Simulation summary

Sc3AlTe6 in Cmc21 / hybrid DFT (HSE06) / calculated energy band gap 1.37 eV
LiTlCdTe2 in C2/m / hybrid DFT (HSE06) / calculated energy band gap 2.00 eV